Computed values

We ran evGW@r2SCAN on rhombohedral InScN2 [No. 160] (uniaxial [0001] strain of -0.75%) and found that its theoretical band gap is 2.33 eV. When AuIn2 [Fm-3m] is calculated with r2SCAN+D3(BJ), the theoretical band gap is 0.00 eV. As measured, it has a band gap of 0 eV (a metal, no gap). We ran HSE on cubic PtLi2H6 [No. 225] (+2.4% isotropic strain within the (001) plane) and found that its theoretical band gap is 3.89 eV. When tetragonal CoAgB [No. 129] (at the lattice parameters of MgCoB) is calculated with AM05, the theoretical band gap is 0.00 eV.